First-principles data

- TlAgMgCdSe4 (I-4): HSE06 hybrid DFT calculated least direct gap 0.98 eV, calculated band gap with spin-orbit coupling 0.89 eV
- Dy2MgGeO6 (P21/c): HSE06 hybrid DFT (remark: 4f levels left out) calculated least direct gap 6.71 eV
- nickel pyrovanadate (P21/c): HSE06 hybrid DFT calculated least direct gap 3.69 eV
- germanium disulfide (P42/nmc): HSE06 hybrid DFT calculated least direct gap 2.46 eV
- SrSmGaO4 (Pna21): HSE06 hybrid DFT (remark: 4f levels left out) calculated least direct gap 5.41 eV
- NaLa5S8 (I-4): HSE06 hybrid DFT calculated least direct gap 2.82 eV
- LaCu3Ti4O12 (Immm): HSE06 hybrid DFT calculated least direct gap 0.80 eV, density 5.71 g/cm³, energy above competing phases 55 meV/atom
- strontium oxide (P63/mmc): HSE06 hybrid DFT calculated least direct gap 4.53 eV; vs experimental value: SrO (NaCl structure, Fm-3m): smallest direct gap 5.79 eV (2 K, at X)